Experiment gives Ra(IO3)2 (phase not stated) a formation enthalpy of -245.4 kcal/mol (single crystal, 298 K). Calculations on Ra(IO3)2 in C2/c with r2SCAN yield a ΔE_f of -1.1 eV/atom.
With r2SCAN, we obtain for Y2Mg3UN6 in C2/m a ΔE_f of -1.5 eV/atom.
Calculations on Ti2Au2In in P4/mbm with r2SCAN yield a ΔE_f of -0.4 eV/atom.
With r2SCAN, we obtain for LaPtAl11 in C2/m a ΔE_f of -0.3 eV/atom.
With r2SCAN+rVV10, we obtain for Cs2Gd7SiCl18 in R-3 a ΔE_f of -2.5 eV/atom.
With r2SCAN, we obtain for RbSbF6 in R-3 a ΔE_f of -2.8 eV/atom.
Calculations on potassium in Fm-3m with r2SCAN yield a ΔE_f of 0.0 eV/atom.
Calculations on ordered Sn0.5Ge0.5S2 in C2/m with r2SCAN+rVV10 yield a ΔE_f of -0.4 eV/atom.
With r2SCAN, we obtain for Ba5(AsO4)3S in P21/m a ΔE_f of -2.4 eV/atom.
Calculations on Ni2RhZnN in P4/mmm with r2SCAN yield a ΔE_f of -0.1 eV/atom.
Calculations on C6H9Cl3O in P2_1/c with r2SCAN+rVV10 yield a ΔE_f of -0.3 eV/atom.
Calculations on Y2ScSi2 in Immm with r2SCAN yield a ΔE_f of -0.8 eV/atom.
Experiment gives ZrCl4 (P2/c) a formation enthalpy of -234.17 kcal/mol, or -2.0309 eV/atom (298 K, chlorination calorimetry). With r2SCAN+rVV10, we obtain for zirconium tetrachloride in Pca2_1 a ΔE_f of -2.2 eV/atom.
With r2SCAN, we obtain for V6Rh12Zn in R-3 a ΔE_f of -0.4 eV/atom.
Calculations on Sc4CoNi2Cu in R-3m with r2SCAN yield a ΔE_f of -0.4 eV/atom.
Calculations on Sc2MgTi in P4/mmm with r2SCAN yield a ΔE_f of 0.0 eV/atom.